According to ωB97M-V/SMD//B3LYP-D4 with no outer waters, aqueous [Ce(C3H6NO2)(H2O)6]²⁺ (distorted dodecahedral, doublet, ligand bound by 2 carboxyl O; ligand, in any protonation state: β-alaninate) has an intrinsic atomic orbital charge on Ce of 1.53 e, an intrinsic atomic orbital charge on the β-alaninate ligand of -0.44 e, a mean intrinsic atomic orbital charge per water ligand of 0.15 e, an intrinsic atomic orbital charge on the most positive H of 0.431 e and a spin population on Ce of 1.01.
At the ωB97M-V/SMD//B3LYP-D4 with no outer waters level, [CeF3(H2O)4] in water (distorted pentagonal bipyramidal, doublet) shows an intrinsic atomic orbital charge on Ce of 1.41 e, a mean intrinsic atomic orbital charge per F ligand of -0.62 e, a mean intrinsic atomic orbital charge per water ligand of 0.11 e, an intrinsic atomic orbital charge on the most positive H of 0.426 e and a spin population on Ce of 1.01.